{"formula": "LiNbO3-type SnMnO₃", "xc": "LDA+U", "remark": "not the ground state", "D(E) averaged from about 0.4 eV below to about 0.4 eV above EF [states/eV per atom]": 0.030, "near-EF spin polarization [%]": 71.03, "largest single-site spin moment (m_max) [μB]": 4.484}
{"formula": "modderite (CoAs)", "case": "(010) face, 5.2 Å film", "xc": "r²SCAN+rVV10", "remark": "doubtful", "D(E) averaged from about 0.4 eV below to about 0.4 eV above EF [states/eV per atom]": 0.607, "near-EF spin polarization [%]": -27.29, "largest single-site spin moment (m_max) [μB]": 1.124}
{"formula": "Ti₄CN", "sg": "Cmmm", "xc": "LDA", "D(E) averaged from about 0.4 eV below to about 0.4 eV above EF [states/eV per atom]": 0.582}
{"formula": "Ir-Pt compound IrPt₇", "sg": "Cmmm", "xc": "r2SCAN", "D(E) averaged from about 0.4 eV below to about 0.4 eV above EF [states/eV per atom]": 1.392}
{"formula": "Al₄HfZrC₅ (aluminum hafnium zirconium carbide)", "sg": "R3m", "case": "neutral C monovacancy (site 1 of 5), 33-atom cell", "xc": "r2SCAN", "D(E) averaged from about 0.4 eV below to about 0.4 eV above EF [states/eV per atom]": 0.119}
{"formula": "L10 PdPt", "sg": "P4/mmm", "xc": "LDA", "remark": "doubtful", "D(E) averaged from about 0.4 eV below to about 0.4 eV above EF [states/eV per atom]": 1.469, "ΔE_mix vs. Fm3̄m Pt and Fm3̄m Pd [meV per atom]": -33.56}
{"formula": "Pt₂SSe₃", "sg": "P3̄m1", "case": "neutral Pt monovacancy (site 1 of 3), 36-atom cell", "xc": "GFN1-xTB (tight binding)", "D(E) averaged from about 0.4 eV below to about 0.4 eV above EF [states/eV per atom]": 0.386}
{"formula": "ZrTiSe₄ (zirconium titanium selenide)", "sg": "P2/m", "case": "neutral antisite Zr on the Ti sublattice, 24-atom cell", "xc": "PBE+D3(BJ)", "D(E) averaged from about 0.4 eV below to about 0.4 eV above EF [states/eV per atom]": 0.238}
{"formula": "W4MoC5", "sg": "Cm", "case": "neutral C vacancy (site 5 of 5), 30-atom cell", "xc": "r2SCAN", "D(E) averaged from about 0.4 eV below to about 0.4 eV above EF [states/eV per atom]": 0.229}
{"formula": "ε-HfH2", "sg": "I4/mmm", "xc": "r2SCAN", "D(E) averaged from about 0.4 eV below to about 0.4 eV above EF [states/eV per atom]": 0.185}
{"formula": "TiTaSi₂ (titanium tantalum silicide)", "sg": "P6̄m2", "case": "neutral Ta monovacancy, 36-atom cell", "xc": "r2SCAN", "D(E) averaged from about 0.4 eV below to about 0.4 eV above EF [states/eV per atom]": 0.480}
{"formula": "Hf₂ZrTi₂N₅ (hafnium zirconium titanium nitride)", "sg": "C2/m", "case": "neutral antisite Hf on the Ti sublattice, 30-atom cell", "xc": "r²SCAN+SOC", "D(E) averaged from about 0.4 eV below to about 0.4 eV above EF [states/eV per atom]": 0.364}
{"formula": "Sr₄Pt₃AuAs₄ (strontium platinum gold arsenide)", "sg": "Pmm2", "xc": "PBEsol", "remark": "doubtful", "D(E) averaged from about 0.4 eV below to about 0.4 eV above EF [states/eV per atom]": 0.429}
{"formula": "La2Al2I", "sg": "P63/mmc", "xc": "PBEsol", "D(E) averaged from about 0.4 eV below to about 0.4 eV above EF [states/eV per atom]": 0.500}
{"formula": "ZrTiCN", "sg": "R3m", "xc": "LAK", "D(E) averaged from about 0.4 eV below to about 0.4 eV above EF [states/eV per atom]": 0.314}
{"formula": "Hf₂TaNbC₄ (hafnium tantalum niobium carbide)", "sg": "P2/m", "xc": "PBE", "D(E) averaged from about 0.4 eV below to about 0.4 eV above EF [states/eV per atom]": 0.292}